First-principles data

Ga2TeS2 (space group I4_1md) was studied in G0W0 from r2SCAN (with r2SCAN's spin-orbit coupling added), where its calculated spin-orbit-corrected G0W0 minimum direct gap equals 3.48 eV and its calculated Eg,dir − Eg (G0W0+SOC) equals 0.08 eV.